First-principles data

| crystal | method | remark | result |
|---|---|---|---|
| surface reaction SiHF₃* → SiF₃* + H* on the Si-terminated IrSi(011) surface (axes b < a < c) | rev-vdW-DF2 | - | d(Si–H) at the transition state for the bond being cleaved 1.52 Å; imaginary frequency of the transition state (magnitude, rigid slab) 51 cm-1; net Bader charge of the adsorbate at the transition state -0.05 e; zero-point energy correction to the forward activation energy -0.02 eV |
| Si₂H₆* + Br* → SiH₃SiH₂* + HBr* on Si-terminated TaSi₂(10-12) | rev-vdW-DF2 | - | d(Si–H) at the transition state for the bond being cleaved 2.69 Å; d(H–Br) at the transition state for the incipient bond 1.77 Å; imaginary frequency of the transition state (magnitude, rigid slab) 708 cm-1; net Bader charge of the adsorbate at the transition state -0.68 e; zero-point energy correction to the forward activation energy -0.11 eV |
| surface reaction Si₃H₈* → SiH₃SiH₂SiH₂* + H* on the Si-terminated PtSi(011) surface (axes b < a < c) | rev-vdW-DF2 | - | d(Si–H) at the transition state for the bond being cleaved 1.73 Å; imaginary frequency of the transition state (magnitude, rigid slab) 273 cm-1; net Bader charge of the adsorbate at the transition state -0.21 e; zero-point energy correction to the forward activation energy -0.04 eV |
| dissociation of adsorbed SiHF₂ into SiF₂* and H* on Si-terminated C54 TiSi₂(111) | rev-vdW-DF2 | - | d(Si–H) at the transition state for the bond being cleaved 1.66 Å; imaginary frequency of the transition state (magnitude, rigid slab) 70 cm-1; net Bader charge of the adsorbate at the transition state -0.53 e; zero-point energy correction to the forward activation energy -0.04 eV |
| surface reaction SiH₃F_ads → SiH₂F_ads + H_ads on single-crystal Mo(321) | rev-vdW-DF2 | it probably has a faster way to split | d(Si–H) at the transition state for the bond being cleaved 1.87 Å; imaginary frequency of the transition state (magnitude, rigid slab) 103 cm-1; net Bader charge of the adsorbate at the transition state -0.73 e; zero-point energy correction to the forward activation energy -0.03 eV |